{"compound": "wurtzite ZnO doped with 50% Mg on the cation sites", "system": "(0001)-oriented film at -2% epitaxial strain, biaxial, one Zn24Mg24O48 special quasirandom structure, uniform switching through the hexagonal layered (h-BN-type) phase", "method": "DFT (r2SCAN)", "remark": "the same calculation in r2SCAN+rVV10 missed its lab check; real films switch at far lower fields", "intrinsic coercive field from max. dE/dP along the path, forward switching [MV/cm]": 32.7, "intrinsic E_c from the steepest slope of the path (backward) [MV/cm]": 32.8}
{"compound": "vacancy-compensated Ca-doped Pca2₁ ZrO2, Ca on 3.12% of cation sites and vacancies on 1.56% of O sites", "system": "(111) thin film, in-plane biaxial strain -1%, one Zr31CaO63 quasirandom supercell, homogeneous ferroelectric switching along the Pbcm path in which O²⁻ penetrates the cation planes", "method": "DFT (LDA)", "remark": "the same calculation in r2SCAN+rVV10 missed its lab check; real films switch at far lower fields", "intrinsic coercive field from max. dE/dP along the path, forward switching [MV/cm]": 16.0, "intrinsic E_c from the steepest slope of the path (backward) [MV/cm]": 15.4}
{"compound": "AlN (wurtzite), Be content 16.7% and Hf content 16.7% of cation sites", "system": "cell relaxed to zero stress, single Al32Be8Hf8N48 SQS, all units switched together via the layered hexagonal phase", "method": "r²SCAN+rVV10", "remark": "this method missed its lab check; real films switch at far lower fields", "intrinsic coercive field from max. dE/dP along the path, forward switching [MV/cm]": 18.6, "intrinsic E_c from the steepest slope of the path (backward) [MV/cm]": 18.0}
{"compound": "vacancy-compensated Mn-doped Pca2₁ HfO2, Mn on 3.12% of cation sites and vacancies on 1.56% of O sites", "system": "all stresses relaxed to zero, one SQS model Hf31MnO63, homogeneous (not domain-wall) switching with polar and spacer layers swapped", "method": "DFT (r2SCAN)", "remark": "the same calculation in r2SCAN+rVV10 missed its lab check; another path to the same state is lower; real films switch at far lower fields", "intrinsic coercive field from max. dE/dP along the path, forward switching [MV/cm]": 18.1, "intrinsic E_c from the steepest slope of the path (backward) [MV/cm]": 14.6}